Calculated properties

Task: estimate the PBEsol, with HSE06's band energies result for half-Heusler ZrCoAs (carriers: holes).
Answer: hole mobility from full matrix elements, along the best axis 74 cm²/(V s), weighted hole mobility, the mobility times the density-of-states mass to the power 3/2 410 cm²/(V s), momentum relaxation time of holes 52 fs, size of the Seebeck coefficient with 10¹⁸ holes per cm³, by that model 600 μV/K, acoustic phonons' share of the holes' resistance, to the nearest 5% 5 % and holes' density-of-states mass on HSE06's bands 3.12 mₑ

Q: What does r2SCAN+rVV10 give for Cd4BeSe5 (I-4)?
A: The shear modulus is 19 GPa and the Young's modulus is 53 GPa.

Task: estimate the r2SCAN result for PbTi3O7 (C2).
Answer: bulk modulus 153 GPa

Q: What does HSE06 give for Be2AsN3 (Imm2)?
A: The volume is 8.5 Å³ per atom.

Task: estimate the Boltzmann equation in r2SCAN result for ZnAlAsS (R3m) (temperature: 300).
Answer: mean lattice thermal conductivity in r2SCAN at 300 K 17.2 W/(m K), lattice thermal conductivity in its worst direction at 300 K by the Boltzmann equation in r2SCAN 17.17 W/(m K), ratio of the best direction's lattice thermal conductivity to the worst's at 300 K by the Boltzmann equation in r2SCAN 1.00, mean width of the phonons, as a share of their frequency, at 300 K by the Boltzmann equation in r2SCAN 1.00 % and share of the lattice thermal conductivity that is tunnelling between modes at 300 K by the Boltzmann equation in r2SCAN 0.51 %

Q: What does a switching path (energies and Berry phases in r2SCAN+rVV10) give for K3CuIn4Se8 (P21)?
A: The ideal switching field is 35.1 MV/cm.

Task: estimate the r2SCAN+rVV10 result for CdAu2SnO4 (P2/m).
Answer: shear modulus 33 GPa and Young's modulus 92 GPa

Task: estimate the PBE0 result for CsSbO3 (C2/m).
Answer: net moment 0.00 μB per atom